| Compound | System | Method | Remark | ⟨Z*aa⟩ of O [e] | bb component of the Born effective charge tensor averaged over O sites [e] | Average c-axis Born charge of oxygen [e] |
|---|---|---|---|---|---|---|
| perovskite (CaTiO₃)_8 containing 1 Ti-site Zn and 2 Ca-site La | lowest arrangement found, stress-free, space group P1, pseudocubic axes a ≤ b ≤ c | PBEsol on r2SCAN+rVV10 geometries | not checked against measurements | -2.97 | -2.95 | -2.92 |
| Ruddlesden-Popper Sr₅Ti₄O₁₃ with 2 La_Sr + 2 Sc_Ti in a supercell of 2 formula units | lowest arrangement found, stress-free, space group P-1, the ideal Ruddlesden-Popper cell's axes a ≤ b | PBEsol on r2SCAN+rVV10 geometries | not checked against measurements | -2.96 | -2.96 | -2.87 |